Simulation summary

r2SCAN ΔSCF on r2SCAN+rVV10 geometries predicts that an O atom (in CO; bonded to C, and to W of the surface) of the adsorbed product of the step CoCp(CO)2 → Co(C5H5)(CO)* + CO* on bare W(110) (coverage 0.88 per nm²) (remark: not checked against measurements; the product may have lower forms) has a core-level O 1s binding-energy shift (relative to O bonded to C in gaseous CoCp(CO)2, after adding the adsorbate-free surface's work function) of -3.14 eV, an initial-state part of the O 1s shift (relative to O bonded to C in gaseous CoCp(CO)2, after adding the adsorbate-free surface's work function) of 0.10 eV and a final-state (screening) part of the O 1s shift (relative to O bonded to C in gaseous CoCp(CO)2, after adding the adsorbate-free surface's work function) of -3.24 eV.
HISS predicts that V(Si) in β-SiC (spin magnetic moments of 2 and 3 μB in charge states 0 and -1, respectively, metastable in charge state 0) (remark: may be a broken-symmetry spin state; such values missed their lab check) has a vertical transition energy for radiative electron capture, initial charge state 0 of 0.68 eV, a vertical absorption energy for exciting an electron from the defect at charge -1 to the conduction band of 1.19 eV, a photon energy of vertical emission on hole capture at charge -1, if radiative of 1.57 eV and a vertical hole photoionization energy of the defect in charge state 0 of 2.07 eV.
DFT-r2SCAN gives monoclinic (P21/c) ZrO2 with Gd on 6.25% of the cation sites, Ge on 3.12% of the cation sites and compensating vacancies on 1.56% of the O sites (stress-free, one quasi-random Zr29Gd2GeO63 cell) (remark: not checked against measurements; 4f levels left out) a calculated band gap (counting any defect levels) of 4.1 eV.
PBE0-D3(BJ)//ωB97X-D3(BJ) gives NCO⁻ formation via In atom loss upon electron attachment to gas-phase In(NCO) (remark: not checked against measurements) a thermochemical threshold E_th(0 K) of 0.71 eV.
DFT-PBEsol predicts that the band of the symmetric N-C stretch of CH3 bonded to N (mixed with the rock of CH3 bonded to N; 3 modes per cell) at the reacting site after the step N-H* + Hf(NMe2)4 → N-Hf(NMe2)3* + HNMe2 on AlN(10-10) passivated with one NH2 group on every outermost Al and one H atom on every outermost N (0.9 nm² supercell) (remark: the product may have lower forms) has a harmonic freq. (intensity-weighted avg.) of 963 cm⁻¹.
r2SCAN+rVV10 predicts that an S vacancy near the a-HfO2/monolayer-WS2 interface (1.5 Å inside the 1L-WS2 from interface 1, site with 3 bonds to W) (remark: one site in one model; one charge is only metastable; the same calculation in HSE06 missed its lab check) has a (-1/-2) charge transition level above the VBM of monolayer WS2 of 1.92 eV.
r2SCAN+rVV10 with its own Born charges and ε∞ gives rutile-phase TiO2 doped substitutionally with 2 Al in place of Ti and interstitially with 2 H per 8 formula units (configuration: lowest energy found, geometry: stress-free, space group: P1, axes: ideal rutile with a ≤ b, single domain, 0 K, fixed strain) (remark: this method missed its lab check; undoped rutile TiO2 comes out much too soft) a static relative permittivity along the a axis of 37.6, a b-axis static dielectric constant of 44.6 and a c-axis static κ of 67.3.
r2SCAN+rVV10 gives a C atom (bonded to 2 H, and to 3 Cu of the surface) of intact adsorbed CH2 on uncovered (111) face of copper (areal coverage of 1.14 per square nanometer) a shortest C-H bond distance of 1.10 Å, a distance from C to its farthest bonded H neighbor of 1.11 Å, a shortest C–Cu bond length to the surface of 1.96 Å, a length of the longest bond from carbon to surface copper of 2.04 Å and a vertical distance above the highest heavy atom of the adsorbate-free surface of 1.4 Å.